formula & symmetry & theory & G [GPa] & Young's modulus [GPa] \\
\hline
O1 Tc1 Ti3 & P4/mmm, #123 & r2SCAN & 102 & 261 \\